Simulation summary

DFT-PBEsol gives O2RbY (No. 166) (remark: doubtful) a hole mass (harmonic mean over directions) of 1.027 m_e.
DFT-r2SCAN predicts that Al4CO4 (Cmc21) (+2% biaxial strain in the (001) plane) (remark: doubtful) has a hole mass (harmonic mean over directions) of 2.179 m_e.
DFT-r2SCAN predicts that AgIn2LiSe4 (No. 82) has a hole mass (harmonic mean over directions) of 0.452 m_e.
DFT-PBEsol gives Cd2HgZnS4 (Pm) (+3% biaxial strain in the (001) plane, other dimensions held) a hole mass (harmonic mean over directions) of 0.268 m_e, an energy relative to the unstrained cell of 16.69 meV/atom and a mean in-plane stress, positive in tension of 3.788 GPa.
TASK gives Hf2S3Se3Ti (No. 146) a hole mass (harmonic mean over directions) of 0.307 m_e.
rVV10 gives C2F3N (No. 36) (under an applied pressure of 3 GPa) (remark: doubtful) a hole mass (harmonic mean over directions) of 5.471 m_e.
DFT-r2SCAN gives Ca2Nb2O7 (C2/m) (+2% biaxial strain in the (001) plane) a hole mass (harmonic mean over directions) of 2.276 m_e, an energy relative to the unstrained cell of 4.324 meV/atom and a mean in-plane stress, positive in tension of 2.213 GPa.
DFT-PBEsol predicts that a sheet of MoS3SeW (uniaxially strained in-plane by -1%, normal to a shortest lattice vector) has a hole mass (harmonic mean over directions) of 0.514 m_e, an energy relative to the unstrained cell of 1.246 meV/atom and a uniaxial stress, positive in tension of -1.385 N/m.
DFT-r2SCAN predicts that AgBaLuS3 (No. 63) (under biaxial strain of -0.5% in the (001) plane) has a hole mass (harmonic mean over directions) of 0.611 m_e, an energy relative to the unstrained cell of 0.589 meV/atom and a mean in-plane stress, positive in tension of -0.639 GPa.
r²SCAN+rVV10 predicts that trigonal Bi2Ge2Te5 (under biaxial strain of -2.4% in the (0001) plane) has a hole mass (harmonic mean over directions) of 0.139 m_e, an energy relative to the unstrained cell of 9.727 meV/atom and a mean in-plane stress, positive in tension of -2.102 GPa.
WC gives InO8P2Sb (No. 12) (remark: doubtful) a hole mass (harmonic mean over directions) of 2.845 m_e.
DFT-r2SCAN gives scandium(III) sulfide (Sc2S3) (No. 70) (-0.8% strain applied along the [001] axis) a hole mass (harmonic mean over directions) of 0.449 m_e, an energy relative to the unstrained cell of 0.484 meV/atom and a uniaxial stress, positive in tension of -0.919 GPa.
LAK gives PbSi4O9 (P-6c2) a hole mass (harmonic mean over directions) of 2.818 m_e.
vdW-DF-cx gives C8H12O4 (No. 2) (remark: doubtful) a hole mass (harmonic mean over directions) of 2.523 m_e.
HSE06+D3 predicts that SrPbCl6 (R-3m) (remark: doubtful) has a hole mass (harmonic mean over directions) of 0.840 m_e.
WC predicts that Mg2O6SbSc (No. 146) has a hole mass (harmonic mean over directions) of 2.605 m_e.
r²SCAN-L gives Li2MgS4Ti (No. 121) a hole mass (harmonic mean over directions) of 1.710 m_e.
GLLB-SC gives C6H14S5 (No. 5) (under an applied pressure of 3 GPa) a hole mass (harmonic mean over directions) of 1.590 m_e.
DFT-r2SCAN gives AlGa2In4P7 (No. 160) (+1% [1-100] uniaxial strain, lateral dimensions fixed) a hole mass (harmonic mean over directions) of 0.228 m_e, an energy relative to the unstrained cell of 0.905 meV/atom and a uniaxial stress, positive in tension of 1.315 GPa.
DFT-PBEsol gives Cu2CdSiTe4 (Ama2) (+6.75% shear strain between [100] and [010]) (remark: doubtful: the gap is so narrow that the bands may be inverted) a hole mass (harmonic mean over directions) of 0.123 m_e.
DFT-r2SCAN predicts that alpha-cristobalite germanium dioxide (No. 92) ([100], [001] shear strain component = +1.2%) has a hole mass (harmonic mean over directions) of 2.642 m_e, an energy relative to the unstrained cell of 0.303 meV/atom and a shear stress of 0.526 GPa.
r²SCAN+rVV10 predicts that Li2MnS4Sn (No. 7) has a hole mass (harmonic mean over directions) of 0.895 m_e and a largest spin moment on one atom of 4.351 μB.
rSCAN gives O6Si2Ti (No. 5) ([001], [010] shear strain component = +3.6%) (remark: doubtful) a hole mass (harmonic mean over directions) of 2.442 m_e.
SCAN predicts that hcp Ar (P63/mmc) (remark: doubtful) has a hole mass (harmonic mean over directions) of 3.894 m_e.
GFN1-xTB (tight binding) predicts that Ag4BrCl2I (No. 40) has a hole mass (harmonic mean over directions) of 1.107 m_e, a shear modulus (Hill average) of 5.99 GPa, a Young's modulus (Hill average) of 17.09 GPa, a highest zone-centre vibration of the computed cell of 204.4 cm⁻¹, an energy relative to the I-4 order of 8.826 meV/atom and a Poisson's ratio (Hill average) of 0.426.
DFT-HSE06 predicts that CsNaGeF6 (P312) (remark: doubtful) has a hole mass (harmonic mean over directions) of 3.666 m_e.
DFT-PBEsol gives Ba2BrI3 (No. 164) a hole mass (harmonic mean over directions) of 0.659 m_e.
r²SCAN+D3(BJ) predicts that indium selenoiodide (InSeI) (No. 156) (with the lattice vectors of InSeBr) has a hole mass (harmonic mean over directions) of 0.580 m_e.
DFT-r2SCAN gives α-cristobalite silica ([001], [100] shear strain component = +2.25%) a hole mass (harmonic mean over directions) of 1.873 m_e, an energy relative to the unstrained cell of 1.727 meV/atom and a shear stress of 1.698 GPa.
DFT-PBEsol gives Cd3Mg3S2Se4 (No. 156) (-2% strain applied along the [11-20] axis) a hole mass (harmonic mean over directions) of 0.434 m_e, an energy relative to the unstrained cell of 1.560 meV/atom and a uniaxial stress, positive in tension of -0.909 GPa.
r²SCAN+D4 predicts that Be2Zn2STe3 (R3m) has a hole mass (harmonic mean over directions) of 0.327 m_e.
mBJ predicts that Hg2Mg5S4Se3 (No. 160) has a hole mass (harmonic mean over directions) of 0.467 m_e.